Mg₂TaN₃ in No. 15
functional: r²SCAN
energy above hull (E_hull): 0.0 meV per atom
energy of cohesion: 5.61 eV per atom
crystallographic density Dx: 6.14 g cm⁻³
DFT+SOC formation energy: -1.320 eV per atom